Calculated properties

formula, space group, system, functional, remark, result, experiment
strontium calcium aluminum oxide SrCa3Al4O10, "P1, No. 1", -, DFT-PBEsol, -, mean electron mass 0.44 electron masses, -
Hg3SeTe2, "Imm2, No. 44", "Zn at the Hg position (next to 2 Se and 2 Te), site fraction 1/15", DFT-HSE06, -, calculated gap between filled and empty levels 0.000 eV, -
Pb3Ga3Ge2SbO14, "P321, No. 150", "Sc at the Pb position, site fraction 1/6", PET-OMat-S (machine-learned potential), -, substitution energy -4.22 eV, -
orthorhombic CuGeO3, -, "free-standing 2D crystal, number of layers: 2", HSE03, not the ground state, electron affinity 4.92 eV, -
GeSe2, "I-42d, No. 122", "W at the Ge position, site fraction 1/10", DSH, -, calculated widest gap near the Fermi level 1.730 eV; calculated gap between filled and empty levels 1.730 eV, undoped GeSe2 (amorphous): optical gap = 2.25 eV
Re3P4, P-1, "neutral P vacancy (next to 1 P and 4 Re), 35-atom cell, Re-rich", TM, doubtful: it includes the strain energy of another functional's geometry, defect formation energy 3.04 eV, -
Ti-Nb-Al compound Ti4NbAl5, "Cm, No. 8", "Si at the Al position (next to 6 Al, 2 Nb and 4 Ti), site fraction 1/15", DFT-r2SCAN, -, density of states within about 0.4 eV of the Fermi level 0.700 states/eV per atom, -
PdAu3In3Sn3, P3m1, "neutral Sn-on-Au antisite (next to 1 Au, 1 In and 6 Sn), 30-atom cell, from the pure elements", r2SCAN+SOC, doubtful: it includes the strain energy of another functional's geometry, defect formation energy 1.00 eV, -
Y3Sc2InN6, Cm, -, DFT (LDA), -, calculated widest gap near the Fermi level 0.508 eV; calculated gap between filled and empty levels 0.508 eV, -
Sr3CoC3N3, "P6_3/m, No. 176", "(0001) surface plane, slab thickness = 5.3 Å", N12-SX, -, calculated smallest direct gap 1.081 eV, -
Pd8SbTe2, "C2/m, No. 12", "(100) surface plane, slab thickness = 14.2 Å", PET-OMat-S (machine-learned potential), -, surface energy 0.45 J/m², -
Ge2STe, Pmc21, "Al substituting for Ge (next to 1 S), 1 in 16", DFT-r2SCAN, doubtful: it includes the strain energy of another functional's geometry, substitution energy -0.28 eV, -
KGeH3, "Pmn2_1, No. 31", "neutral Ge monovacancy, 40-atom simulation cell", mBEEF, -, calculated widest gap near the Fermi level 2.779 eV; calculated gap between filled and empty levels 2.779 eV, -
CoPt2Ni, I4/mmm, -, EAM (force field), -, volume 12.8 Å³ per atom, -
HfGe2, Cmcm, "(100) surface, 9.5 Å film", DFT-HSE06, doubtful: it includes the strain energy of another functional's geometry, surface energy 1.76 J/m², -
B4As3P, "P-43m, No. 215", -, DFT-HSE06, -, energy of formation -0.21 eV per atom, -